Computed values

- the reaction Ti(N(CH3)2)3(Cp)* → Ti(CH3NCH2)(N(CH3)2)2(Cp)* + H* on Si-terminated C54-TiSi2(111) precovered with 13.2 H per nm², 1.82 nm² cell: r2SCAN+rVV10//rev-vdW-DF2 (remark: the same calculation in rev-vdW-DF2 missed its lab check on clean surfaces' barriers; the layer has a lower arrangement that the search missed; the surface itself rearranges; counts from the reactant's rearranged layer; the top may be too high, as its layer is in a higher form than the reactant's; the search may have missed a lower arrangement of the layer; may include a further rebuilding of the surface; no saddle, and the path may rise further) apparent activation energy along the proposed path, relative to the reactant in the gas phase 0.39 eV